{"compound": "Hf3ZrMo8", "space_group": "No. 160", "method": "PET-OMAD-S (machine-learned potential)", "formation energy per atom [eV per atom]": -0.15}
{"compound": "HfZr3CN3", "space_group": "No. 160", "method": "PET-MAD-S 1.6 (machine-learned potential)", "formation energy per atom [eV per atom]": -1.77}
{"compound": "GaP", "space_group": "No. 205", "method": "RPBE", "formation energy per atom [eV per atom]": -0.23, "expt.": "GaP (sphalerite, F-43m): formation enthalpy -24.4 kcal/mol (298 K, dissociation pressure)"}
{"compound": "Sn2As2O7", "space_group": "No. 14", "method": "MACE-MPA-0 (machine-learned potential)", "formation energy per atom [eV per atom]": -1.41}
{"compound": "CdCu5", "space_group": "P6/mmm", "method": "SCAN", "formation energy per atom [eV per atom]": 0.08}
{"compound": "Nb3AsP2", "space_group": "No. 5", "method": "LAK", "remark": "doubtful: it includes the strain energy of another functional's geometry", "formation energy per atom [eV per atom]": -0.92}
{"compound": "CsNaSnF6", "space_group": "No. 156", "method": "LDA", "formation energy per atom [eV per atom]": -2.80}
{"compound": "SnGe2SeTe2", "space_group": "No. 164", "method": "TPSS", "remark": "doubtful: it includes the strain energy of another functional's geometry", "formation energy per atom [eV per atom]": -0.21}
{"compound": "Ba2SrP2O8", "space_group": "No. 166", "method": "revTPSS", "remark": "doubtful: it includes the strain energy of another functional's geometry", "formation energy per atom [eV per atom]": -2.92}
{"compound": "ZnAg2Ge", "space_group": "No. 225", "method": "SevenNet-l3i5 (machine-learned potential)", "formation energy per atom [eV per atom]": 0.11}
{"compound": "ZrVN", "space_group": "No. 31", "method": "PBE", "formation energy per atom [eV per atom]": -0.98}
{"compound": "chalcopyrite AgGaS2", "space_group": "I-42d", "method": "PBE+D3(BJ)", "remark": "doubtful: it includes the strain energy of another functional's geometry", "formation energy per atom [eV per atom]": -0.57, "expt.": "formation enthalpy -302.8 kJ/mol (298 K, EMF)"}